Simulation summary

At the r²SCAN level, Na on Ni's site in amorphous Ni50Zr50 (mean over sites) (remark: a learned potential made the glass) shows an atoms-in-molecules (AIM) charge on Na of 0.66 e, a volume of the Bader basin of Na of 7.8 Å^3, a magnetic moment per Na atom of 0 Bohr magnetons and a first-neighbour distance of the Na atom of 2.67 Å.
According to r²SCAN, Na on the Zn site paired with a Zn vacancy (Na_Zn–V_Zn) in zinc-blende ZnS (F-43m) (charge -1, atom: Na with 5 S at 2.61 to 2.89 Å and 2 Zn at 2.97 Å, part of the defect) has a ground-state partial charge on sodium from Bader analysis of 0.85 e.